First-principles data

We ran SevenNet-l3i5 (machine-learned potential) on F6FeNi (#148) and found that its incompressibility is 25 GPa.
We ran SevenNet-0 (machine-learned potential) on Cu2CdHfSe4 (Aem2) and found that its incompressibility is 44 GPa.
We ran PET-OMAD-S (machine-learned potential) on Hg9Mg2PbS6Te6 (#8) and found that its incompressibility is 43 GPa.
We ran PET-OMAD-S (machine-learned potential) on Hf6SiW (#200) and found that its incompressibility is 120 GPa.
When Cd6STe5 (#12) is calculated with MACE-MPA-0 (machine-learned potential), the incompressibility is 24 GPa.
When Ag2S2Sr (#164) is calculated with PBEsol, the incompressibility is 66 GPa.
When AlFeGe (#107) is calculated with r2SCAN, the incompressibility is 152 GPa.
We ran r2SCAN on Rh3Pt2Ni (C2/m) and found that its incompressibility is 248 GPa.